DFT results

crystal, system, functional, remark, closest nonbonded contact between adsorbate I and surface H [angstrom], largest Δd(I-Si) on adsorption [angstrom], largest Δd(Si-H) on adsorption [angstrom]
"SiH2I2 on NH-covered TiN(111) (θ = 1 ML NH, next-layer N sites)", "molecular adsorption, coverage 1.08 nm⁻²", r2SCAN+rVV10, "an idealized termination; at best metastable, as a reacted form is lower in r2SCAN+rVV10", 2.97, 0.014, 0.004